First-principles data

r2SCAN+U shifted to the HSE06 gap run on KPbNiF₆ (P312, No. 149) finished: theoretical absorption threshold measured from the band-gap energy = 0.40 eV, photon energy hν at the 10 per micron onset of direct absorption = 1.57 eV, coefficient of direct absorption for 589 nm light = 0.00 per μm, η_max of an ideal 0.5 μm thick solar cell (direct transitions only) = 4.8 %
r2SCAN+U run on Cu₂MnO₅ (P1̄, No. 2) finished: convex hull distance ΔE_hull = 171 meV atom⁻¹, mass density = 4.41 g/cm^3
r2SCAN+rVV10 run on C₂₀H₁₅ClN₂O (P1̄, No. 2) finished: modulus of the chlorine nuclear quadrupole coupling e²Qq/h = 5.06 MHz, highest nuclear quadrupole resonance frequency of chlorine = 2.73 MHz
r2SCAN meta-GGA run on BaAg2Zn5 (Immm) finished: R at λ = 450 nm = 71 %, R at λ = 550 nm = 75 %, R at λ = 633 nm = 76 %, R at λ = 650 nm = 75 %